Computed values

Formula, Symmetry, Method, Calculated band gap [eV]
monoclinic PaCuTlTe4, P2_1/m, HSE06, 0.00